| crystal | case | functional | remark | result |
|---|---|---|---|---|
| amorphous In-Ga oxide (In:Ga = 1:1) | Ga atom (bonded to 5 O; 3.51 Å from the defect) at an O vacancy with one H 3.3 Å away (charge -1; as H on metal; the missing O was bonded to 1 In and 2 Ga; the metals nearest to the vacant site are In at 1.5 Å, Ga at 1.7 Å, Ga at 2.7 Å, Ga at 3.5 Å and In at 3.7 Å) | r2SCAN meta-GGA | not checked against measurements; a learned potential made the glass; metals trap two of the electrons, and in HSE06 such forms are almost never as stable as charge +1; without the cell's charged background, about 0.2 eV higher per unit of positive charge; with the core hole its sign may differ | ΔE$_{B}$(Ga 1s, initial state) with respect to the pristine-film Ga average -0.02 eV; initial-state Ga 1s core-level binding energy shift relative to the same atom in the defect-free structure -0.16 eV |
| gas-phase protolysis SiH(N(CH3)2)3 + CH3OH → Si(N(CH3)2)3(OCH3) + H2 | - | ωB97X-D3(BJ) | - | Δ$_{r}$S(298 K, 1 bar) -49.2 J/(mol K); ΔZPE_rxn -16.2 kJ/mol |
| wurtzite AlN with Zn on 25% of the cation sites and Sn on 25% of the cation sites | stress-free, one quasi-random Al24Zn12Sn12N48 cell, lowest unconstrained path found for polarization reversal in 48 formula units | DFT (PBEsol) | not checked against measurements | polarisation switching barrier 87.8 meV per formula unit |
| single scandium solute atom on a substitutional site 4.6 Å below the (110) surface of niobium | - | rev-vdW-DF2 | - | Sc height above the topmost atoms of the clean surface -4.54 Å; deviation of the scandium atom from the regular lattice position 0.04 Å; d$_{min}$(Sc–Nb) 2.91 Å; QTAIM charge of Sc 1.13 e; maximum host-atom displacement Δr$_{max}$ 0.10 Å |
| polar Pca2_1 Hf$_{0.5}$Zr$_{0.5}$O$_{2}$(001) slab between two RuAl(110) electrodes held at the same potential | 8 cation planes thick, ordered alloy, CsCl-type RuAl strained to fit the film, abrupt single-domain model, polarization counted from cubic fluorite, with 1/2 O removed and 1/2 F added for each outermost cation at its top interface, polarized toward the top interface, planes counted from the interface that the polarization points away from | r2SCAN+rVV10 | not checked against measurements | cation–anion polar displacement along the film normal in cation plane 2 0.30 Å; cation–anion polar displacement along the film normal in cation plane 3 0.31 Å; cation–anion polar displacement along the film normal in cation plane 4 0.31 Å; cation–anion polar displacement along the film normal in cation plane 5 0.32 Å; cation–anion polar displacement along the film normal in cation plane 6 0.33 Å; cation–anion polar displacement along the film normal in cation plane 7 0.33 Å |
| an extra Pt atom in amorphous Ru50Ti50 | relaxed from the largest voids, mean over sites | PBEsol on r2SCAN geometries | not checked against measurements; a learned potential made the glass; the glass settled further at some sites | insertion energy relative to bulk Pt -0.95 eV |
| the reaction Sc(MeCp)3* → Sc(MeCp)2* + (MeCp)* on Al/Sc-terminated Al3Sc(111) precovered with 3.4 C2H5 per nm² | 2.03 nm² cell | RPBE//rev-vdW-DF2 | the barrier may be too high, as the path starts above the reactants' lowest state; only an estimate, as no saddle converged; the clean surface's value is doubtful | E$_{TS}$(covered) − E$_{TS}$(clean), both relative to the gas phase 2.28 eV |
| cubic AlSb | N$_{\mathrm{Sb}}$ defect, q = -1, 1 unpaired spin, defect density 1e20 cm⁻³, without phonon-carrier scattering | PBEsol (partly with r2SCAN force constants) + T-matrix and Boltzmann transport | the same calculation in r2SCAN missed its lab check on dopants that give free carriers; leaves out scattering by the defect's spin or reorientation | lattice thermal conductivity κ$_{L}$ at 300 K in the mass-only approximation for defect scattering 26.5 W/m·K |
| p(2×2)-reconstructed Si(100) (initially bare, buckled dimers) after an uptake of 8.5 F atoms nm⁻² | one impact of a neutral 25 eV Ar atom, incident at 0° to the surface normal, trajectory 0.78 Å from F (height 1.4 Å above the top) and 0.24 Å from Si (depth 0.1 Å below the top), 0 K slab, snapshot at peak projectile force | r2SCAN meta-GGA | not checked against measurements; one trajectory, not a mean | potential energy relative to the slab at rest and the projectile at infinity 7.37 eV |
| RuAl(110) with 4.0 F per nm² on its terrace | etch step *RuF3 + *F → RuF4(g) (the Ru is an adatom, and takes F from the terrace), 1.00 nm² cell | RPBE//r2SCAN+rVV10 | not checked against measurements; a structure isn't fully relaxed; its electronic state is in doubt; r2SCAN+rVV10's magnetism here may be an artefact | reaction energy to the adsorbed product in its lowest form found 0.09 eV |
| bare amorphous InGaZnO4 | band of the rock of CH3 bonded to Al (mixed with the Zn-O stretch of O bonded to Al and three Zn; Al-C stretch of CH3 bonded to Al; the 4th highest in wavenumber of 4 such; one mode per cell) at the reacting site before the step AlMe2* → AlMe* + Me* (earlier: AlMe3 monomer dissociates at its bond to Me), 1.2 nm² cell | DFT (PBEsol) | not checked against measurements; one small patch, and a learned potential made the glass | surface-normal component of the infrared intensity per cell 1.2 km/mol |
| wurtzite GaN alloyed with Zn and Zr at 8.33% and 8.33% of the cation sites, respectively | (0001) film, +2% biaxial strain, one Ga$_{40}$Zn$_{4}$Zr$_{4}$N$_{48}$ SQS | HSE06 on r2SCAN+rVV10 geometries | this method missed its lab check | computed band gap (counting any defect levels) 2.74 eV |